At the r2SCAN meta-GGA level, the (100) surface of PbMg [Pmma] (16.0 Å film) (remark: doubtful: it includes the strain energy of another functional's geometry) shows an E<sub>surf</sub> of 0.35 J/m^2.
According to GGA-PBEsol, the (001) surface of orthorhombic BaCl2 [Pnma] (9.4 Å film) has an E<sub>surf</sub> of 0.27 J/m^2.